r2SCAN run on TiCr₂SiB₄(110) surface [Pmmm, #47] finished: surface energy = 2.36 J/m2